Simulation summary

hexagonal La2O3 (space group P-3m1), Zr on La's site next to interstitial O, charge 0, spin 1/2, about Cs symmetry by HSE06 (remark: this charge is never the stable one) → sum of La atomic spin populations -0.01 electrons, sum of O atomic spin populations 1.01 electrons, sum of Zr atomic spin populations 0.00 electrons